Relaxed structures from a DFT study of an ordered monolayer of the aminosilane C12H29NSi (O-H* + R-SiMe2(NMe2) → O-SiMe2R* + HNMe2, R = octyl) on hydroxylated monoclinic HfO2(-111), with 2.3 terminal OH and 2.3 bridging OH per nm²; 2.29 molecules per nm², 1 per cell

They can include metastable forms, forms that only their symmetry keeps from distorting, and reference structures, such as a clean host or a free molecule. Many lattices were held, and may come from another functional. Learned potentials proposed many of the starting structures, and made any amorphous part.

A slab (10 C, 26 H, 12 Hf, 26 O and 1 Si atoms), relaxed in rev-vdW-DF2 with the first 15 atoms held:
75
Lattice="6.2653 3.6776 0 -5.6051 3.6776 0 0 0 48" pbc="T T F"
H 0.147 4.444 1
O 0.931 4.414 1.553
H 1.708 5.996 1.786
O -4.044 3.063 2.193
O 4.985 4.115 2.716
O -1.425 4.201 2.89
O 1.743 1.993 3.307
Hf -2.37 2.307 3.262
Hf 3.756 2.563 3.466
Hf 0.655 3.842 3.483
O 2.648 4.372 3.526
Hf 0.508 0.409 3.786
O 0.212 5.793 4.186
O -0.556 2.245 4.377
O -3.368 3.201 4.727
O 3.698 2.774 5.44
O 1.009 3.828 5.791
O 0.206 0.297 5.947
Hf -0.119 5.658 6.305
Hf -0.268 2.278 6.546
O -1.384 4.089 6.62
O -2.245 1.679 6.683
Hf -3.361 3.486 6.755
Hf 2.753 3.793 7.005
O 1.777 1.794 7.356
O 1.628 5.621 7.517
O 4.541 3.001 7.865
O -0.267 2.539 8.577
O -3.073 3.521 8.921
O 2.413 3.648 9.123
Hf 1.471 1.673 9.503
O -0.015 5.058 9.744
Hf 4.49 3.201 9.843
Hf 1.991 5.602 9.833
Hf -1.266 3.462 10.035
O -5.36 3.769 10.006
O -2.186 1.561 10.365
O -2.356 5.313 10.583
O 0.421 2.71 11.129
H 0.948 3.451 11.535
O 1.737 5.205 11.788
H 5.242 4 12.384
H -1.077 6.012 12.518
H -3.717 4.498 12.733
C 5.219 3.066 12.978
Si 1.346 6.014 13.182
H -2.641 3.284 13.494
C -3.664 3.7 13.493
H 0.114 3.252 13.782
H 4.762 3.329 13.946
H -3.827 4.172 14.478
H 2.316 4.252 14.599
C 1.364 4.818 14.637
C 0.181 3.844 14.716
H -0.767 4.412 14.784
H -1.012 1.414 14.963
H 1.412 5.419 15.569
H 1.215 2.305 15.82
C 0.268 2.871 15.895
C -0.906 1.895 15.953
H 4.239 3.037 16.044
H -1.848 2.452 16.119
H 0.331 3.442 16.843
H 0.191 0.266 16.862
C -0.759 0.814 17.026
C 4.348 3.494 17.048
H -2.306 4.582 17.024
H 3.398 4.032 17.235
H -0.123 5.545 17.903
H -0.664 1.291 18.021
C -2.226 5.031 18.029
C -1.09 6.054 18.078
H 2.409 1.826 18.256
H -2.073 4.212 18.75
H 4.58 2.816 19.09

A slab (10 C, 26 H, 12 Hf, 26 O and 1 Si atoms), relaxed in rev-vdW-DF2 with the first 15 atoms held:
75
Lattice="6.2653 3.6776 0 -5.6051 3.6776 0 0 0 48" pbc="T T F"
H 0.147 4.444 1
O 0.931 4.414 1.553
H 1.708 5.996 1.786
O -4.044 3.063 2.193
O 4.985 4.115 2.716
O -1.425 4.201 2.89
O 1.743 1.993 3.307
Hf -2.37 2.307 3.262
Hf 3.756 2.563 3.466
Hf 0.655 3.842 3.483
O 2.648 4.372 3.526
Hf 0.508 0.409 3.786
O 0.212 5.793 4.186
O -0.556 2.245 4.377
O -3.368 3.201 4.727
O 3.7 2.774 5.44
O 1.01 3.83 5.791
O 0.205 0.296 5.946
Hf -0.117 5.657 6.302
Hf -0.268 2.28 6.547
O -1.385 4.091 6.617
O -2.245 1.679 6.689
Hf -3.362 3.488 6.757
Hf 2.753 3.791 7.005
O 1.773 1.795 7.354
O 1.627 5.621 7.523
O 4.549 2.997 7.866
O -0.264 2.556 8.575
O -3.083 3.53 8.922
O 2.416 3.648 9.112
Hf 1.464 1.679 9.51
Hf 4.492 3.205 9.838
O -0.006 5.068 9.775
Hf 1.989 5.602 9.828
Hf -1.269 3.472 10.04
O -5.358 3.767 10.046
O -2.18 1.574 10.333
O -2.355 5.322 10.573
O 0.413 2.712 11.123
H 0.941 3.476 11.504
O 1.826 5.014 11.765
H 5.048 4.113 12.483
H 3.775 2.816 12.562
H -1.73 3.166 12.837
H -3.377 3.887 12.936
C 4.157 3.745 13.026
Si 2.79 5.051 13.121
C -2.718 3.094 13.331
H 0.925 2.767 13.773
H 4.495 3.457 14.035
H -2.539 3.322 14.397
H 0.768 5.222 14.525
C 1.701 4.631 14.603
C 1.366 3.135 14.721
H 2.299 2.554 14.86
H -0.216 0.94 14.97
H 2.201 4.974 15.531
H -0.542 3.359 15.71
C 0.403 2.801 15.862
C 0.101 1.306 15.965
H 4.687 2.78 16.069
H 1.032 0.757 16.204
H -1.9 1.52 16.759
H 0.819 3.168 16.82
C -0.973 0.962 16.999
C 4.975 3.146 17.075
H -2.401 4.662 17.052
H 0.287 6.262 17.344
H 2.959 3.399 17.804
H -0.653 1.322 17.996
C 3.856 2.804 18.06
C -2.103 4.994 18.061
H -1.24 4.379 18.366
H -2.936 4.771 18.747
H 4.153 3.12 19.077

A slab (10 C, 26 H, 12 Hf, 26 O and 1 Si atoms), relaxed in rev-vdW-DF2 with the first 15 atoms held:
75
Lattice="6.2653 3.6776 0 -5.6051 3.6776 0 0 0 48" pbc="T T F"
H 0.147 4.444 1
O 0.931 4.414 1.553
H 1.708 5.996 1.786
O -4.044 3.063 2.193
O 4.985 4.115 2.716
O -1.425 4.201 2.89
O 1.743 1.993 3.307
Hf -2.37 2.307 3.262
Hf 3.756 2.563 3.466
Hf 0.655 3.842 3.483
O 2.648 4.372 3.526
Hf 0.508 0.409 3.786
O 0.212 5.793 4.186
O -0.556 2.245 4.377
O -3.368 3.201 4.727
O 3.701 2.774 5.44
O 1.01 3.831 5.789
O 0.205 0.295 5.945
Hf -0.117 5.657 6.302
Hf -0.267 2.279 6.545
O -1.384 4.091 6.618
O -2.245 1.68 6.687
Hf -3.362 3.49 6.757
Hf 2.754 3.79 7.004
O 1.772 1.796 7.352
O 1.628 5.621 7.524
O 4.548 3.001 7.867
O -0.263 2.55 8.574
O -3.088 3.538 8.922
O 2.412 3.644 9.109
Hf 1.461 1.679 9.518
Hf 4.487 3.207 9.84
O -0.011 5.068 9.762
Hf 1.984 5.599 9.821
Hf -1.271 3.472 10.031
O -5.361 3.763 10.05
O -2.191 1.58 10.318
O -2.354 5.327 10.585
O 0.392 2.708 11.127
H 0.928 3.468 11.513
O 1.813 4.954 11.749
H 5.105 4.408 12.439
H 4.061 2.935 12.637
H -2.193 3.45 12.857
C 4.298 3.944 13.029
Si 2.74 5.003 13.128
H -3.893 3.806 13.273
C -3.055 3.115 13.466
H -0.187 5.095 13.944
H 4.693 3.779 14.046
H 1.512 3.237 14.31
H -2.75 3.235 14.517
C 1.729 4.298 14.552
C 0.421 5.029 14.865
H -2.253 5.238 15.238
H 0.638 6.076 15.158
H 2.377 4.268 15.451
H -0.605 3.309 15.654
C -0.417 4.359 15.955
H 1.094 1.218 16.129
C -1.754 5.057 16.209
H 4.024 2.38 16.647
H -2.744 3.209 16.751
H 0.166 4.301 16.895
H -1.302 0.949 17.007
C -2.697 4.257 17.111
C 1.489 1.144 17.162
H 1.514 2.181 17.548
H 1.168 6.628 17.612
C -0.889 0.879 18.028
C -5.077 3.984 18.006
H -2.279 4.201 18.134
H -0.9 1.895 18.455
H 4.691 3.933 18.624
H -4.689 3.911 19.038
